Sn5GeSe6 in C2/m by PET-MAD-S 1.6 (machine-learned potential) (remark: without LO-TO splitting) -> highest Γ-point phonon frequency 145 cm⁻¹